GGA-PBEsol predicts that VWN2 (No. 25) has a density of states within about 0.4 eV of the Fermi energy of 0.441 states/eV per atom. GGA-PBE gives a (0001) slab of Fe2PtNi9 (No. 164) (d_slab = 6.2 Å) (remark: doubtful) a spin polarisation near the Fermi level of -66.60 %.